Computed values

Compound, Symmetry, Functional, Modulus of rigidity [GPa], Elastic modulus [GPa], experiment
Ta, P4_132, r²SCAN, 17, 50, "Ta (bcc, Im-3m): shear modulus = 69.2 GPa, Young's modulus = 190 GPa (293 K)"
AlC4Ti3, Pm-3m, r²SCAN, 155, 385, -
B5C2N5, Cm, r²SCAN, 95, 230, -
ordered SiTe0.5Se1.5, P4_2nm, r²SCAN+rVV10, 14, 36, -
Li5Hf3N6, P31m, r²SCAN, 96, 235, -
Ge9O17, P2_1, r²SCAN, 121, 300, -
Fe3Ga28N32Zn, P3m1, PBEsol, 90, 233, -
LiVO2(OH)2, P21, r²SCAN+rVV10, 12, 33, -
Co2Mn2NiRhSn2, P-4m2, r²SCAN, 79, 204, -
Cd10Mg4SnTe16, I-42m, r²SCAN+rVV10, 13, 34, -
AgCd2S4Tl, P222_1, r²SCAN+rVV10, 14, 39, -
BaCu2Se4Sn, Ama2, r²SCAN+rVV10, 23, 58, -
CrGaMo2O8, Cm, r²SCAN+U, 61, 164, -
BHgSc, R-3m, r²SCAN, 41, 108, -
CsF7Mg4O6Sb2, P312, r²SCAN, 33, 86, -
Cu17P9Si, I-4m2, r²SCAN, 47, 126, -